First-principles data

* Si dangling-bond defect of the Si_2O≡Si type near the interface of HfO₂ on Si(001), 0.6 Å into the Si from interface 2, the lower (001) face of Si against HfO2, total charge 0, reaction: Si-H + H′2 → Si-H′ + HH′: r²SCAN + transition-state theory with a kT/h prefactor (remark: one path at one site in one model; the products have a lower arrangement; the same calculation in HSE06 missed its lab check) log10 k_−1 (k_−1 in s⁻¹, reverse step, ZPE-corrected) at 125 °C -2.6, log10 k_−1 (k_−1 in s⁻¹, reverse step, ZPE-corrected) at 400 °C 3.9